Formula	Space group	Case	Method	Remark	Result	experiment
ordered Al₀.₅In₀.₅CuO₂	P3̄m1, No. 164	lattice fixed to that of ScCu₂InO₄	PBEsol	-	mean nearest-neighbour distance 1.927 Å; average Al-site bond length (6 nearest neighbors) 2.075 Å	-
CaF2-type nickel disilicide	-	-	PBEsol	-	incompressibility 158 GPa	-
cubic hafnia	-	-	GW (G0W0@PBEsol)	-	calculated min. direct gap 5.368 eV	HfO2 (phase not stated): smallest direct gap = 5.9 eV
ordered Sn₀.₅Si₀.₅O₂	Cmmm, No. 65	-	MS2	-	volume 9.9 Å3/atom	-
Fe3CoNi2	C2/m	+1% biaxial strain in the (001) plane	PBE	-	net spin moment 1.76 μ_B/atom	-
CoCu	R3̄m, No. 166	-	PBE	-	net spin moment 0.79 μ_B/atom	-
ordered Sn₀.₅Ge₀.₂₅Si₀.₂₅O₂	Cmm2, No. 35	(001) in-plane biaxial strain of +1%	MACE-MPA-0 (machine-learned potential)	-	E_strain 2.004 meV per atom; mean in-plane normal stress in the tension-positive convention 2.948 GPa	-
VPtSe4	P2/m	-	LDA	doubtful: it includes the strain energy of another functional's geometry	E_form -0.44 eV per atom	-
ilmenite FeO₃Ti	-	under +2.25% shear between [11̄00] and [0001]	PBE	-	calculated band gap 0.00 eV	-
ordered MgGe₀.₅Si₀.₅O₃	R3, No. 146	-	GW (G0W0@PBEsol)	-	calculated min. direct gap 6.983 eV	-
CoMn₂O₃	Immm, No. 71	(001) in-plane biaxial strain of -1.6%	LDA	-	calculated band gap 0.00 eV	-
GeO₆Si₂	C222, No. 21	(001) in-plane biaxial strain of -3%	HSE06@PBE	-	calculated band gap 6.51 eV	-